Simulation summary

Compound & Case & Method & Remark & Lower limit of log10 of the uptake rate on Cu(111) over that on fluorinated HfO2 (150 °C) & Lower limit of log10 of the uptake rate on Cu(111) over that on fluorinated HfO2 (250 °C) & Lower limit of log10 of the uptake rate on Cu(111) over that on fluorinated HfO2 (350 °C) & Upper limit of log10 of the uptake rate on Cu(111) over that on fluorinated HfO2 (150 °C) & Upper limit of log10 of the uptake rate on Cu(111) over that on fluorinated HfO2 (250 °C) & Upper limit of log10 of the uptake rate on Cu(111) over that on fluorinated HfO2 (350 °C) \\
\hline
bare Cu(111) relative to amorphous HfO$_{2}$ carrying F at 6.7 nm⁻² & initial uptake of methoxo(methyl)bis(methylcyclopentadienyl)hafnium with no inhibitor, 10 Pa precursor partial pressure & transition-state theory on rev-vdW-DF2//r²SCAN+rVV10 (no better than guessing on published processes) & this method missed its lab check on sticking probabilities; first steps on ideal surfaces, not a film's selectivity; one patch of a glass that a learned potential made; the limits are for a further step that takes 1 s or no time; the slab has a lower form; this approach missed its lab check on selectivity; uptake on Cu(111) may be too high; uptake on fluorinated HfO2 is rough & -11.7 & -9.3 & -8.0 & 4.6 & 6.2 & 7.3 \\